{"compound": "bare Co(0001) surface", "system": "reaction TiCl3* → TiCl2* + Cl* (further dissociation; following TiCl4 → TiCl3* + Cl*; the grafted Ti is bonded to seven Co of the surface), 0.84 nm² surface cell", "method": "r2SCAN+rVV10", "Ti-Cl distance at the transition state (a bond that the reaction breaks) [Å]": 3.11, "lower bound on the transition state's imaginary frequency [cm-1]": 108}